Simulation summary

According to rev-vdW-DF2, CH3CH(CH3)NC(CH3)NC(CH3)CH3 adsorbed on Al/Cu-terminated θ-CuAl2(101) has a change in zero-point vibrational energy (ZPVE) upon adsorption of 0.04 eV, a q$_{Bader}$(ads) of -1.54 e, a work-function difference between the surface with and without the adsorbate, one adsorbate per 1.88 nm² of -0.74 eV and a highest harmonic vibrational frequency of the adsorbate of 3116 1/cm.

At the rev-vdW-DF2 level, EtCpH adsorbed on Rh(100) (EtCpH: 1-ethylcyclopentadiene) shows a change in zero-point vibrational energy (ZPVE) upon adsorption of -0.05 eV, a q$_{Bader}$(ads) of -0.18 e, a work-function difference between the surface with and without the adsorbate, one adsorbate per 1.16 nm² of -0.81 eV and a highest harmonic vibrational frequency of the adsorbate of 3013 1/cm.

According to rev-vdW-DF2, CH3CH(CH3)NCHCH3 adsorbed on Al-terminated NiAl(100) has a change in zero-point vibrational energy (ZPVE) upon adsorption of 0.02 eV, a q$_{Bader}$(ads) of -1.61 e, a work-function difference between the surface with and without the adsorbate, one adsorbate per 1.0 nm² of -0.59 eV and a highest harmonic vibrational frequency of the adsorbate of 3028 1/cm.

At the rev-vdW-DF2 level, CH$_{3}$Cl on the Al-terminated (10-11) surface of Ni$_{2}$Al$_{3}$ shows a change in zero-point vibrational energy (ZPVE) upon adsorption of 0.02 eV, a q$_{Bader}$(ads) of -0.10 e, a work-function difference between the surface with and without the adsorbate, one adsorbate per 1.21 nm² of -0.58 eV and a highest harmonic vibrational frequency of the adsorbate of 3089 1/cm.

According to rev-vdW-DF2, the adsorbed Ta(CH$_{3}$O)$_{5}$ species on the N-terminated (10-11) facet of ε-phase TaN (remark: some starts fell apart, so it may be short-lived) has a change in zero-point vibrational energy (ZPVE) upon adsorption of 0.06 eV, a q$_{Bader}$(ads) of -0.69 e, a work-function difference between the surface with and without the adsorbate, one adsorbate per 1.96 nm² of -0.48 eV and a highest harmonic vibrational frequency of the adsorbate of 3053 1/cm.

According to rev-vdW-DF2, AlH(CH$_{3}$)$_{2}$ on η2-CuAl(001), Al/Cu termination, axes chosen so that b < c < a has a change in zero-point vibrational energy (ZPVE) upon adsorption of 0.06 eV, a q$_{Bader}$(ads) of -0.49 e, a work-function difference between the surface with and without the adsorbate, one adsorbate per 1.23 nm² of -0.12 eV and a highest harmonic vibrational frequency of the adsorbate of 3006 1/cm.

At the rev-vdW-DF2 level, SiBr$_{3}$N(CH$_{3}$)$_{2}$ adsorbed on Si-terminated ZrSi$_{2}$(021) (axes c < a < b) shows a change in zero-point vibrational energy (ZPVE) upon adsorption of 0.02 eV, a q$_{Bader}$(ads) of -0.03 e, a work-function difference between the surface with and without the adsorbate, one adsorbate per 0.92 nm² of -0.52 eV and a highest harmonic vibrational frequency of the adsorbate of 3030 1/cm.

At the rev-vdW-DF2 level, Ir(C$_{2}$H$_{4}$)$_{2}$(acac) adsorbed on the Ir(100) surface (acac: acetylacetonate) shows a change in zero-point vibrational energy (ZPVE) upon adsorption of -0.1 eV, a q$_{Bader}$(ads) of -0.28 e, a work-function difference between the surface with and without the adsorbate, one adsorbate per 1.86 nm² of -1.06 eV and a highest harmonic vibrational frequency of the adsorbate of 3122 1/cm.

At the rev-vdW-DF2 level, CH3CH2CH2N(CH3)CH3 adsorbed on Ni/Si-terminated NiSi(010) (axes b < a < c) shows a change in zero-point vibrational energy (ZPVE) upon adsorption of 0.05 eV, a q$_{Bader}$(ads) of -0.05 e, a work-function difference between the surface with and without the adsorbate, one adsorbate per 1.16 nm² of -1.24 eV and a highest harmonic vibrational frequency of the adsorbate of 3028 1/cm.

At the rev-vdW-DF2 level, cyclo[CH(SiI3)CHCHCHCH] adsorbed on Si-terminated Mo5Si3(110) (remark: some starts fell apart, so it may be short-lived) shows a change in zero-point vibrational energy (ZPVE) upon adsorption of 0.02 eV, a q$_{Bader}$(ads) of -1.36 e, a work-function difference between the surface with and without the adsorbate, one adsorbate per 1.01 nm² of -0.29 eV and a highest harmonic vibrational frequency of the adsorbate of 3087 1/cm.

According to rev-vdW-DF2, MeCpH adsorbed on Hf/N-terminated HfN(100) (MeCpH: 1-methylcyclopentadiene) has a change in zero-point vibrational energy (ZPVE) upon adsorption of -0.04 eV, a q$_{Bader}$(ads) of -1.20 e, a work-function difference between the surface with and without the adsorbate, one adsorbate per 1.03 nm² of 0.39 eV and a highest harmonic vibrational frequency of the adsorbate of 3059 1/cm.

According to rev-vdW-DF2, SiCl$_{3}$CH$_{3}$ on a C54 TiSi$_{2}$(131) surface terminated by both Si and Ti atoms (indexed with a < b < c) has a change in zero-point vibrational energy (ZPVE) upon adsorption of 0 eV, a q$_{Bader}$(ads) of -0.08 e, a work-function difference between the surface with and without the adsorbate, one adsorbate per 1.11 nm² of -0.63 eV and a highest harmonic vibrational frequency of the adsorbate of 3032 1/cm.

According to rev-vdW-DF2, CO$_{2}$* on Al/Ru-terminated RuAl(110) has a change in zero-point vibrational energy (ZPVE) upon adsorption of -0.02 eV, a q$_{Bader}$(ads) of -1.02 e, a work-function difference between the surface with and without the adsorbate, one adsorbate per 1.01 nm² of 0.63 eV and a highest harmonic vibrational frequency of the adsorbate of 1633 1/cm.